DFT results

With PBEsol, we obtain for the (110) surface of B2 CoFe (7.9 Å thick film) a near-Fermi-level density of states (DOS, window half-width ≈ 0.2 eV) of 0.688 states/eV per atom, a spin polarization P close to the Fermi level of -54.55 % and a maximum atom-resolved spin moment of 2.833 μB.
With WC, we obtain for the (10-10) surface of NiAs-type PtSn (P63/mmc) (3.6 Å film) a near-Fermi-level density of states (DOS, window half-width ≈ 0.2 eV) of 0.498 states/eV per atom.
Calculations on the (010) surface of intermetallic Ca$_{2}$PtZn (Amm2) (8.5 Å thick film) with PBE yield a near-Fermi-level density of states (DOS, window half-width ≈ 0.2 eV) of 0.534 states/eV per atom.
Calculations on the (110) surface of intermetallic NiCuAl$_{2}$ (P4/mmm) (4.1 Å thick film) with PBEsol yield a near-Fermi-level density of states (DOS, window half-width ≈ 0.2 eV) of 0.375 states/eV per atom.
With PBE+D2, we obtain for a freestanding sheet of P1 Te2 Ti1 Zr1 (R3m) (1L) a near-Fermi-level density of states (DOS, window half-width ≈ 0.2 eV) of 0.481 states/eV per atom.
With r2SCAN, we obtain for the (010) surface of intermetallic NiAuSn$_{8}$ (C222) (5.8 Å thick film) (remark: doubtful) a near-Fermi-level density of states (DOS, window half-width ≈ 0.2 eV) of 0.163 states/eV per atom.
With PBE, we obtain for the (010) surface of α-elemental gallium (11.6 Å thick film) (remark: doubtful) a near-Fermi-level density of states (DOS, window half-width ≈ 0.2 eV) of 0.566 states/eV per atom.
Calculations on the (010) surface of ordered Hf$_{0.5}$Ti$_{0.5}$Si (Pmc2$_{1}$) (5.1 Å thick film) with RPBE yield a near-Fermi-level density of states (DOS, window half-width ≈ 0.2 eV) of 1.115 states/eV per atom.